Calculated properties

Calculations on an As dopant on a Si site in alpha-silicon nitride (on the 6c site with 4 N neighbours at a mean 1.74 Å) with DD-RSH-CAM (remark: this charge state isn't settled) yield a distance from the As atom to its nearest neighbour, N (charge -5) of 1.88 Å and a displacement of the As atom from the lattice site (charge -5) of 2.77 Å.